Calculated properties

wurtzite GaN, gallium-on-nitrogen antisite defect (Ga_N), charge 0, spin 1, about C3v symmetry, nucleus: Ga with 4 N at 1.93 to 1.96 Å, 4.98 Å from the atom with the most spin, mean of 6 alike by DFT-HSE06 (remark: the isotropic part lacks core polarization) => ⁶⁹Ga A-tensor eigenvalue of least magnitude 21.5 MHz, intermediate-magnitude principal value of the ⁶⁹Ga hyperfine tensor 21.9 MHz, ⁶⁹Ga A-tensor eigenvalue of largest magnitude 27.3 MHz